DFT results

ordered LaAl₂Sn₀.₅Si₁.₅ in Amm2, orthorhombic; DFT (r2SCAN); atomic volume 20.7 Å3/atom
BiGa in P2/m, monoclinic; hybrid DFT (HSE06) (remark: doubtful); DOS near E_F (about ±0.4 eV) 0.389 states/eV per atom
Al₄RhRu₃ in I4/mmm, tetragonal; HISS; computed VBM–CBM gap 0.00 eV
Zr3GeO8 in I-42m, Rh substituting for Zr (8-fold site), 1 in 6; optB86b-vdW (remark: doubtful: it includes the strain energy of another functional's geometry); substitution energy E_sub 11.29 eV
MnSSe₃Y₂ in R-3m, rhombohedral; DFT (PBEsol); volumetric mass density 4.633 g/cm^3; average nearest-neighbor distance 2.549 Å; lattice parameter a 7.991 Å; unit-cell parameter c 19.51 Å; S–neighbour distance averaged over the 4 closest atoms 2.644 Å; Se–neighbour distance averaged over the 4 closest atoms 2.749 Å
Pt3Sn2 in Cmcm, neutral Pt vacancy (9-fold site), 30-atom cell; hybrid DFT (HSE06); DOS near E_F (about ±0.4 eV) 0.309 states/eV per atom
Ag₄Ti in I4/m, tetragonal, (100) facet, 12.8 Å thick film; vdW-DF-cx (remark: doubtful: the average over energy may be far from the value at the Fermi level itself, and can even change the other way); DOS near E_F (about ±0.2 eV) 0.717 states/eV per atom
Mn5Si3-type Si₃Zr₅; TASK; DOS near E_F (about ±0.4 eV) 0.429 states/eV per atom
Ba₂FeLaO₆ in Fm-3m, cubic; HLE16 (remark: not the ground state); computed VBM–CBM gap 0.43 eV
Ga₃In₃O₁₂W in R3, rhombohedral, neutral point defect V_Ga, 38-atom host supercell; DFT (r2SCAN); net μ_spin per cell 3 μB; maximum local spin moment 0.854 μB
Hf₃S₄Te₂ in C2/m, monoclinic; rev-vdW-DF2 (remark: doubtful: the average over energy may be far from the value at the Fermi level itself, and can even change the other way); DOS near E_F (about ±0.4 eV) 0.177 states/eV per atom
PdAg5Sn2 in P3m1, neutral Pd vacancy, 32-atom cell, from the pure elements; DFT (PBEsol); defect formation enthalpy ΔH_f 1.10 eV
BiLi₉Sb₂ in Immm, orthorhombic, (001) facet, 6.9 Å thick film; hybrid DFT (HSE06); computed VBM–CBM gap 0.93 eV
Tl2MnSnCl6 in R-3, (11-20) surface, 14.8 Å film; HSE12 (remark: not the ground state); computed VBM–CBM gap 3.80 eV
BiO₁₂Sc₆ in R-3, rhombohedral; r²SCAN+D3(BJ)-ATM; atomic volume 11.7 Å3/atom
Ru₈V in I4/mmm, tetragonal; DFT (PBEsol); atomic volume 13.4 Å3/atom
WSi7C8 in Pm; OFR2; DOS near E_F (about ±0.4 eV) 0.148 states/eV per atom
Mg3S2Se in Immm, (100) surface, 5.6 Å film; DFT (r2SCAN); surface energy per unit area 1.09 J/m²
ordered Mg₀.₄Cd₀.₆S₀.₄Se₀.₆ in Cm, monoclinic, (010) facet, 8.4 Å thick film; DFT (r2SCAN); valence band maximum below the vacuum level 6.33 eV
ordered PdSe₀.₅S₁.₅ in Pc, monoclinic; r²SCAN+rVV10; atomic volume 19.8 Å3/atom
Mg2AgGaS4 in I-42m; DFT (r2SCAN); lattice parameter a 5.732 Å; unit-cell parameter c 10.73 Å
Pt₂Si₂Zr in P4/nmm, tetragonal; hybrid DFT (HSE06); computed VBM–CBM gap 0.00 eV
As₃Rh₆SbSr in P-6m2, hexagonal, neutral point defect Srᵢ, 33-atom host supercell; DFT (r2SCAN); largest atomic shift in the host crystal 1.239 Å
IrSeSn in P2₁/c, monoclinic, (100) facet, 11.8 Å thick film; DFT (r2SCAN); electron affinity (EA) 4.04 eV
CrIr3 in Pmmn; vdW-DF-C09; DOS near E_F (about ±0.2 eV) 0.896 states/eV per atom
Cu₂La₂O₅ in Pbam, orthorhombic, (010) facet, 5.2 Å thick film; hybrid DFT (HSE06) (remark: doubtful); vacuum work function 4.07 eV
ordered InTe₀.₄Se₀.₄S₀.₂ in R3m, rhombohedral, point defect Cl_S, 1 in every 4 substituted; DFT (LDA) (remark: doubtful: it includes the strain energy of another functional's geometry); substitution energy E_sub -0.29 eV
Ca₂Sb₃Sr₃ in P6₃/mcm, hexagonal, point defect Ba_Ca, 1 in every 8 substituted; hybrid DFT (HSE06) (remark: doubtful: it includes the strain energy of another functional's geometry); substitution energy E_sub -0.01 eV
AuBaS₃Sc in P2₁/m, monoclinic, (010) facet, 9.8 Å thick film; DFT (r2SCAN); electron affinity (EA) 3.74 eV
AgFeSc₂ in P4/mmm, tetragonal; DFT (LDA); θ_D from elastic constants 338.0 K
Ca₂ClN in P6₃/mmc, hexagonal, neutral point defect V_Cl, 32-atom host supercell; DFT (LDA) (remark: doubtful); net μ_spin per cell 0.000 μB; maximum local spin moment 0.000 μB
ordered Hf₀.₇₅Zr₀.₂₅O₂ in Pm, monoclinic, neutral point defect Zr_Hf (site 3 of 3), 48-atom supercell, elemental reference states; DFT (r2SCAN) (remark: doubtful); defect formation enthalpy ΔH_f 0.08 eV